Formula & Space group & Case & Functional & Relative increase in electron-phonon resistivity with temperature at 300 K in r²SCAN (spin-orbit correction included, if any) [% per K] \\
\hline
rock salt ScSb & - & spin-orbit: if heavy & Ziman's formula (on r2SCAN's electron-phonon coupling, with PBEsol's spin-orbit correction) & 0.373 \\
Hf$_3$BeBN$_2$ & R3m & spin-orbit: if heavy & Ziman's formula (on r2SCAN's electron-phonon coupling, with PBEsol's spin-orbit correction) & 0.447 \\
NaIn$_5$Te$_6$ & P$\bar{3}$m1 & spin-orbit: if heavy & Ziman's formula (on r2SCAN's electron-phonon coupling, with PBEsol's spin-orbit correction) & 0.341 \\
ScHfB$_4$ & Immm & spin-orbit: if heavy & Ziman's formula (on r2SCAN's electron-phonon coupling, with PBEsol's spin-orbit correction) & 0.535 \\
YTh2H6 & I4/mmm & spin-orbit: if heavy & Ziman's formula (on r2SCAN's electron-phonon coupling, with PBEsol's spin-orbit correction) & 0.419 \\
CaRhIr & Cmcm & spin-orbit: if heavy & Ziman's formula (on r2SCAN's electron-phonon coupling, with PBEsol's spin-orbit correction) & 0.355 \\
Pt$_4$AsTe$_2$ & R3m & spin-orbit: if heavy & Ziman's formula (on r2SCAN's electron-phonon coupling, with PBEsol's spin-orbit correction) & 0.345 \\
1T-SiTe2 & P-3m1 & - & Ziman's formula (on r2SCAN's electron-phonon coupling, with PBEsol's spin-orbit correction) & 0.351 \\
TaNbGeSi$_3$ & P4mm & spin-orbit: if heavy & Ziman's formula (on r2SCAN's electron-phonon coupling, with PBEsol's spin-orbit correction) & 0.396 \\
TaMo$_2$ & I4/mmm & spin-orbit: if heavy & Ziman's formula (on r2SCAN's electron-phonon coupling, with PBEsol's spin-orbit correction) & 0.378 \\
Hf$_3$GeN & Cmcm & spin-orbit: if heavy & Ziman's formula (on r2SCAN's electron-phonon coupling, with PBEsol's spin-orbit correction) & 0.383 \\
Ta$_5$Ru$_3$ & Im$\bar{3}$m & spin-orbit: if heavy & Ziman's formula (on r2SCAN's electron-phonon coupling, with PBEsol's spin-orbit correction) & 0.361 \\
BaPt$_3$Zn$_2$ & Cmcm & - & Ziman's formula (on r2SCAN's electron-phonon coupling, with PBEsol's spin-orbit correction) & 0.339 \\
Na$_2$AgSb$_2$ & C2/m & - & Ziman's formula (on r2SCAN's electron-phonon coupling, with PBEsol's spin-orbit correction) & 0.342 \\
ScHf$_2$N$_3$ & P6$_3$mc & spin-orbit: if heavy & Ziman's formula (on r2SCAN's electron-phonon coupling, with PBEsol's spin-orbit correction) & 0.471 \\
Ta$_5$As$_4$ & I4/m & - & Ziman's formula (on r2SCAN's electron-phonon coupling, with PBEsol's spin-orbit correction) & 0.363 \\